Computed values

cubic Nb₃WC₄ (niobium tungsten carbide) in No. 221 | r²SCAN | density: 9.63 g/cm³ | energy above competing phases: 120 meV/atom | cohesive energy: 7.62 eV/atom | states at Fermi level: 0.38 per eV per atom